| formula | space group | functional | result |
|---|---|---|---|
| Mg1 Sb4 Se7 | C2/m | r2SCAN+rVV10 | nearest-neighbour bond length d(Sb–Se) 2.62 Å; nearest-neighbour bond length d(Mg–Se) 2.64 Å |
| Cd1 F4 Na2 | Pbam | r2SCAN | nearest-neighbour bond length d(Cd–F) 2.20 Å; nearest-neighbour bond length d(Na–F) 2.27 Å |